monoclinic Ag3Cs2Br5 (C2/m, #12) was studied in r2SCAN+rVV10, where its number of electrons in occupied 5p states per Cs atom equals 6.0, its centre of gravity of the occupied Cs 5p states with respect to the top of the valence band equals -7.33 eV, its number of electrons in occupied 4d states per Ag atom equals 9.9, its centre of gravity of the occupied Ag 4d states with respect to the top of the valence band equals -2.39 eV, its number of electrons in occupied 4p states per Br atom equals 5.6 and its centre of gravity of the occupied Br 4p states with respect to the top of the valence band equals -2.10 eV.
rhombohedral Ni3CoSc2 (R-3m, #166) was studied in DFT-r2SCAN, where its hyperbolic window width equals 0.00 eV and its interband ε2 averaged over 800–2500 nm equals 51.
Within DFT-r2SCAN, rhombohedral beryllium phosphorus nitride (BeP2N4) (R-3, #148) is found to have an energy offset between the first and second valence bands of 0.33 eV.
Within r2SCAN+rVV10, Na2TlGa3I6 (C2/m) is found to have an energy above hull (E_hull) of 99 meV atom⁻¹, a cohesive energy of 2.60 eV/atom, a mass per unit volume of 4.76 g cm⁻³ and a ΔEf with SOC of -0.704 eV/atom.
Within r2SCAN+rVV10, monoclinic Zr3Pb2S8 (C2/m, #12) is found to have a number of electrons in occupied 6s states per Pb atom of 1.9, a centre of gravity of the occupied Pb 6s states with respect to the top of the valence band of -6.78 eV, a number of electrons in occupied 6p states per Pb atom of 1.4, a number of electrons in occupied 4d states per Zr atom of 2.6, a number of electrons in occupied 3p states per S atom of 4.7 and a centre of gravity of the occupied S 3p states with respect to the top of the valence band of -2.34 eV.
monoclinic BiCmO3 (C2/m, #12) was studied in DFT-r2SCAN, where its net magnetic moment equals 0.00 μB per formula unit.
Within DFT-r2SCAN, FrAuSn2 (Cmcm) is found to have a volume-specific absorption cross-section σ_abs/V of a small sphere in H₂O (400–700 nm) of 13 μm²/μm³ and a volume-specific absorption cross-section σ_abs/V of a small sphere in H₂O (700–1350 nm) of 4.5 μm²/μm³.
Within r2SCAN+U, K3FeTe2O9 (P-3m1) is found to have a distance between the nearest tellurium and oxygen atoms of 1.88 Å, a distance between the nearest iron and oxygen atoms of 2.03 Å and a distance between the nearest potassium and oxygen atoms of 2.76 Å.